Q: What does SevenNet-0 (machine-learned potential) give for Nb4Ni4SiGe3 (I4mm) (+1.5% uniaxial strain along [110])?
A: The E(ε) − E(0) is 0.598 meV per atom and the uniaxial stress (tension positive) is 0.905 GPa.

Task: estimate the r2SCAN+rVV10 result for Fr2AgAsCl6 (Fm-3m) (biaxial ε_∥ = -2.4%, (001) plane).
Answer: E(ε) − E(0) 6.874 meV per atom and mean biaxial stress (tension positive) -1.751 GPa

Task: estimate the PET-OMAD-S (machine-learned potential) result for AgAlO2 (P63/mmc) (+1% biaxial strain in the (0001) plane).
Answer: E(ε) − E(0) 2.397 meV per atom and mean biaxial stress (tension positive) 3.434 GPa

Q: What does DFT (r2SCAN) give for Rb2LiBi (Cmcm) (biaxial ε_∥ = -1%, (001) plane)?
A: The E(ε) − E(0) is 0.640 meV per atom and the mean biaxial stress (tension positive) is -0.250 GPa.

Q: What does PET-OMAD-S (machine-learned potential) give for MoSi2-type Ti2Pd (uniaxial strain ε = -1.5% along [100])?
A: The E(ε) − E(0) is 0.824 meV per atom and the uniaxial stress (tension positive) is -1.059 GPa.

Task: estimate the PET-OMat-S (machine-learned potential) result for RbK3Na2As2 (P3m1) (uniaxial strain ε = -1% along [11-20]).
Answer: E(ε) − E(0) 0.260 meV per atom and uniaxial stress (tension positive) -0.250 GPa

Task: estimate the DFT (LDA) result for Y2ScInN4 (P4/mmm) (biaxial ε_∥ = +3%, (001) plane).
Answer: E(ε) − E(0) 25.97 meV per atom and mean biaxial stress (tension positive) 9.933 GPa

Task: estimate the r2SCAN+rVV10 result for 1T-titanium(IV) sulfide (P-3m1) (shear strain of +1.2% between the [1-100] and [11-20] directions).
Answer: E(ε) − E(0) 0.540 meV per atom and σ_shear 0.737 GPa

Q: What does DFT (r2SCAN) give for In2Te (C2/m) (-4.5% biaxial strain in the (001) plane) (remark: doubtful)?
A: The E(ε) − E(0) is 20.02 meV per atom and the mean biaxial stress (tension positive) is -1.011 GPa.

Task: estimate the DFT (r2SCAN) result for rocksalt silver(I) chloride (uniaxial strain ε = -0.8% along [111]).
Answer: E(ε) − E(0) 0.069 meV per atom and uniaxial stress (tension positive) -0.128 GPa

Q: What does r2SCAN-L give for ScAlN2 (R-3m) (+3% biaxial strain in the (0001) plane)?
A: The E(ε) − E(0) is 28.56 meV per atom and the mean biaxial stress (tension positive) is 15.38 GPa.

Task: estimate the DFT (r2SCAN) result for In2GaAlP3Sb (Cm) (+2% biaxial strain in the (001) plane, other dimensions held).
Answer: E(ε) − E(0) 9.144 meV per atom and mean biaxial stress (tension positive) 2.801 GPa

Task: estimate the OFR2 result for Al4P3As (P-4m2) (+1.6% uniaxial strain along [100], other dimensions held).
Answer: E(ε) − E(0) 2.282 meV per atom and uniaxial stress (tension positive) 2.447 GPa

Task: estimate the DFT (PBEsol) result for Sr3Ca3SnS8 (R-3m) (uniaxial strain ∥ [11-20]: +3%, transverse dimensions constant).
Answer: E(ε) − E(0) 5.966 meV per atom and uniaxial stress (tension positive) 2.425 GPa

Q: What does DFT (PBEsol) give for Ta2Co (I4/mcm) (biaxial ε_∥ = +2%, (110) plane)?
A: The E(ε) − E(0) is 11.51 meV per atom and the mean biaxial stress (tension positive) is 5.733 GPa.

Task: estimate the MACE-MPA-0 (machine-learned potential) result for TiP-type zirconium monoarsenide (shear strain of +1.8% between the [11-20] and [0001] directions).
Answer: E(ε) − E(0) 2.405 meV per atom and σ_shear 2.086 GPa

Task: estimate the SevenNet-0 (machine-learned potential) result for Ta4FeCo (I422) (shear strain of +4.5% between the [110] and [001] directions).
Answer: E(ε) − E(0) 4.453 meV per atom and σ_shear 2.046 GPa

Task: estimate the DFT (PBEsol) result for zinc aluminate spinel (Fd-3m) ((110) plane strained biaxially by -3%, remaining dimensions unchanged).
Answer: E(ε) − E(0) 27.36 meV per atom and mean biaxial stress (tension positive) -16.40 GPa

Task: estimate the rev-vdW-DF2 result for HfTiS4 (P-3m1) (biaxial ε_∥ = +3.6%, (0001) plane).
Answer: E(ε) − E(0) 25.37 meV per atom and mean biaxial stress (tension positive) 5.204 GPa

Q: What does PET-OMAD-S+D3(BJ) (machine-learned potential) give for Zn5Se4Te (I-4m2) (biaxial ε_∥ = -1%, (100) plane)?
A: The E(ε) − E(0) is 1.643 meV per atom and the mean biaxial stress (tension positive) is -1.161 GPa.

Task: estimate the hybrid DFT (HSE06) result for InGa2AsSb2 (P3m1) ((10-10) plane strained biaxially by -4.5%, remaining dimensions unchanged).
Answer: E(ε) − E(0) 52.14 meV per atom and mean biaxial stress (tension positive) -7.105 GPa

Q: What does DFT (r2SCAN) give for In2BiSbSe4 (P2/m) (-1.6% biaxial strain in the (001) plane)?
A: The E(ε) − E(0) is 2.962 meV per atom and the mean biaxial stress (tension positive) is -1.074 GPa.

Task: estimate the PET-MAD-S 1.6 (machine-learned potential) result for Ba3Sc4O9 (R-3) ((11-20) plane strained biaxially by +4.5%, remaining dimensions unchanged).
Answer: E(ε) − E(0) 48.71 meV per atom and mean biaxial stress (tension positive) 10.89 GPa

Task: estimate the DFT (LDA) result for Pb2ZrTiO6 (Cm) (-4.5% biaxial strain in the (010) plane, other dimensions held).
Answer: E(ε) − E(0) 58.46 meV per atom and mean biaxial stress (tension positive) -17.42 GPa